First-principles data

r2SCAN-D4//ωB97X-D3(BJ) gives the gas-phase silylation WH2Cp2 + Si2H6 → WH(SiH3)Cp2 + SiH4 (remark: not checked against measurements) a ΔHr(T = 298 K) of -24.8 kJ/mol.
r2SCAN predicts that brittle cleavage along a (111) sheet of Ta solutes occupying Al lattice sites in Al (Fm3̄m) (Ta coverage 3.63 atoms nm⁻² or 1 per 4 primitive 1×1 cells of the plane, no net cell charge, cut through a 2.30 Å interlayer gap, Ta embedded in the bulk before separation) has a Bader charge on Ta of -0.81 e, a minimum Ta-Al distance of 2.824 Å and an expansion perpendicular to the sheet of 0.02 Å.
r2SCAN predicts that Zn-site Ag in wurtzite ZnO (P6₃mc) (M_tot = 1 μ_B at q = 0, M_tot = 0 μ_B at q = -1) (remark: this method missed its lab check) has a (0/-) defect level above the top of the valence band of 0.51 eV and a (0/-) defect level below the bottom of the conduction band of 0.75 eV. As measured, ZnO (P63mc) has a defect level above the valence band of 200 meV (for Ag, acceptor, on Zn site) and a defect level below the conduction band of 0.23 eV (for Ag, acceptor, Zn site).
B2GP-PLYP-D3(BJ)//ωB97X-D3(BJ) predicts that the gas-phase dissociative ionization e⁻ + Ti(NH2)4 → Ti(NH2)3⁺ + NH2 + 2 e⁻ (remark: not checked against measurements) has a thermochemical onset at 0 K of 9.99 eV.
r2SCAN+rVV10 predicts that one N2 molecule in Al₂O₃ in non-crystalline form (at the TS, bottleneck of one cell, d(center–nearest atom) = 1.42 Å in the unperturbed host, guest–host d_min = 1.99 Å for N···Al) (remark: a learned potential made the glass; bonds of the glass change; for the intact gas, which may also react with the glass; one of the path's saddles is unconfirmed, so the barrier may be too low; a lower path may be missing) has a harmonic vibrational frequency of the guest's highest mode with the glass atoms frozen of 2430 cm-1, a 2nd highest harmonic frequency of the guest (host atoms fixed) of 520 cm-1, a rigid-host harmonic frequency ω of guest mode 3 (in descending order of frequency) of 440 cm-1, a harmonic wavenumber ν̃ of the 4th highest guest mode in a rigid glass matrix of 370 cm-1 and a harmonic wavenumber ν̃ of the 5th highest guest mode in a rigid glass matrix of 280 cm-1.
r2SCAN+rVV10 gives the reaction Ru(EtCp)2 → C14H17Ru* + H* (by C-H scission; Ru(EtCp)2 = bis(ethylcyclopentadienyl)ruthenium) at a full inhibitor layer of trimethoxy(propyl)silane (bound by Si(nPr)(OMe)3 → SiC5H13O2* + CH2O* + ½ H2; 2.0 per nm²) on clean (110) facet of Mo (lateral cell area: 1.54 nm²) (remark: not checked against measurements; an unconfirmed saddle) a transition-state level, with the zero of energy at the separated reactants of 0.27 eV, a barrier height measured from the adsorbed state of 1.06 eV and a ΔETS = ETS(with inhibitor) − ETS(without inhibitor), best site on each surface of 3.36 eV.
CCSD(T)//ωB97X-D3(BJ) gives the dissociative attachment of a free electron to SnH₃Br (gas phase, products SnH₂Br⁻ and H) (remark: not checked against measurements) a thermochemical onset at 0 K of 0.51 eV.
r2SCAN gives an O atom (bonded to 3 In; 3.35 Å from the defect) at an O vacancy holding one H (charge +1; as H on metal; the missing O was bonded to 4 In; nearest metals In at 2.2 Å, In at 2.2 Å, In at 2.4 Å, In at 2.6 Å and In at 3.6 Å) in am-In₂O₃ (remark: not checked against measurements; a learned potential made the glass; includes a lasting rearrangement of the glass; without the cell's charged background, about 0.2 eV higher per unit of positive charge; with the core hole its sign may differ) an O 1s binding energy shift without final-state effects, relative to the O average in the defect-free film of -0.84 eV and a defect-induced initial-state shift in the O 1s binding energy of the same atom of 0.09 eV.
r2SCAN predicts that near-interfacial V_O in an amorphous Al₂O₃/InGa₃Zn₂O₈ bilayer, both layers amorphous (1.7 Å into the amorphous InGa3Zn2O8 from interface 2, total charge 0, reaction: the O vacancy + H2 → 2 H on its cations) (remark: one path at one site in one model; more than one step, with one saddle converged; only H's modes are counted; not checked against measurements) has a ZPE correction to the forward barrier (H) of -0.110 eV, a ZPE correction to the forward barrier (D) of -0.078 eV, a ZPE correction to the reverse activation energy (H) of -0.100 eV, a ΔZPE‡_rev (D) of -0.071 eV, a ΔZPE of reaction for H of -0.009 eV and a ZPE correction to the reaction energy (D) of -0.007 eV.
r2SCAN gives an O atom (bonded to 4 In; 2.44 Å from the defect) at an O vacancy holding two H (charge 0; as two H on metals; the missing O was bonded to 4 In; nearest metals In at 2.1 Å, In at 2.2 Å, In at 2.7 Å, In at 3.0 Å and In at 3.5 Å) in In-Zn-O in the amorphous phase (In:Zn at. ratio 2:1) (remark: such values missed their lab check; a learned potential made the glass; the structure isn't a minimum in HSE06) a NQCC C_Q for ¹⁷O of -2.20 MHz and a η (EFG) of 0.74.
r2SCAN + T-matrix and Boltzmann transport gives Zn-site Pt in GaInZnO₄ (R3m) (ordered host, defect charge +2, spin moment 2 μB per defect, carrier scattering of phonons omitted, direction-averaged) (remark: this method missed its lab check on dopants that give free carriers; the defect's scattering is probably a little low; leaves out scattering by the defect's spin or reorientation; the real, disordered material conducts heat much less well) a lattice thermal conductivity κL (300 K, 1e17 defects/cm³) of 24.7 W/m-K, a phonon heat conductivity for 1 × 10¹⁸ defects per cubic centimetre at 300 K of 24.3 W/m-K, a 300 K lattice thermal conductivity at a defect density of 1E19 cm-3 of 22.0 W/m-K, a lattice thermal conductivity at 300 K for a defect concentration of 1 × 10²⁰ cm⁻³ of 14.6 W/m-K and a lattice thermal conductivity κL (300 K, 1e21 defects/cm³) of 5.85 W/m-K.
LC-ωPBE-D3(BJ)/SMD//B3LYP-D4 predicts that the aqueous cleavage of the Ge-H bond of GeH(GeH3)F-H (a cluster model of germanium) by F⁻ (3 further explicit waters, etchant at 1 mol/L, associative path) (remark: this method missed its lab check; a lower path may exist; ωB97M-V's barriers for Ge and SiGe are far above those from measured etch rates) has a largest free energy barrier at 25 °C measured from the reactants or any preceding minimum of 171.0 kJ/mol and a log10 of the pseudo-first-order Eyring rate constant per bond in s⁻¹ at 25 °C and 1 mol/L etchant of -17.2.